Calculated properties

| compound | space group | theory | principal EFG component Vzz at the Rh site [×10²¹ V/m²] |
|---|---|---|---|
| La₅RhAu₂N | Cmc2₁, no. 36 | r2SCAN | 3.36 |